First-principles data

pyrite-type SiN2, +1% uniaxial strain along [110]
functional: GFN1-xTB (tight binding)
calculated E_g (direct): 6.936 eV

Ba3HfZr2O9 (barium hafnium zirconium oxide) (space group P-3m1), +3.38% shear strain between [0001] and [11-20]
functional: SCAN0
calculated E_g (direct): 6.052 eV